{"formula": "monoclinic zirconia", "sg": "P2₁/c", "case": "N on the O site adjacent to H in an interstitial position, charge 0, on the O site with 3 Zr at 2.05 to 2.16 Å, atom: Zr with 6 O at 2.09 to 2.23 Å, 1 N at 2.13 Å and 1 H at 2.39 Å, 2.1 Å from the defect", "xc": "HSE06 ΔSCF on r²SCAN geometries", "remark": "such values missed their lab check, which had only other elements", "core-level Zr 3d binding-energy shift (relative to the perfect crystal) [eV]": -0.26}
{"formula": "orthorhombic Hf0.5Zr0.5O2(100) on amorphous SiO2", "case": "Zr atom (bonded to 6 O at 2.04 to 2.25 Å; 2.3 Å from the defect's centre; 1.0 Å into the orthorhombic Hf0.5Zr0.5O2 from the interface) at an O vacancy (charge -1; spin moment 1 μB; 0.3 Å into the orthorhombic Hf0.5Zr0.5O2 from the interface) in a stack", "xc": "HSE06 ΔSCF", "remark": "atoms' shifts narrowly missed their lab check; one small model of the interface; the alloy is an ordered stand-in; the mean of any spin-split line; includes a move of the unpaired electrons, which photoemission may not show", "core-level Zr 3d binding-energy shift (relative to the mean line inside the orthorhombic Hf0.5Zr0.5O2 without the defect) [eV]": -1.87}
{"formula": "ordered Hf₀.₅Zr₀.₅O₂", "sg": "Pc", "case": "La on the Zr site, polar orthorhombic phase, Hf and Zr in alternate (001) planes, charge -1, atom: Zr with 7 O at 1.98 to 2.30 Å, 3.8 Å from the defect", "xc": "PBEsol ΔSCF on r²SCAN geometries", "remark": "such values missed their lab check, which had only other elements", "core-level Zr 3d binding-energy shift (relative to the perfect crystal) [eV]": -0.27}
{"formula": "amorphous ZrO₂/amorphous Al₂O₃ heterostructure", "case": "Zr atom (bonded to 6 O at 2.00 to 2.30 Å; 2.5 Å from the defect's centre; 5.0 Å into the amorphous ZrO2 from the interface) at an O vacancy (charge +2; 3.1 Å into the amorphous ZrO2 from the interface) in a stack", "xc": "PBEsol ΔSCF on HSE06 geometries", "remark": "atoms' shifts narrowly missed their lab check; one small model of the interface; includes a wider rearrangement of the stack", "core-level Zr 3d binding-energy shift (relative to the same atom without the defect) [eV]": 0.25, "initial-state part of the Zr 3d shift (relative to the same atom without the defect) [eV]": 0.30, "final-state (screening) part of the Zr 3d shift (relative to the same atom without the defect) [eV]": -0.05}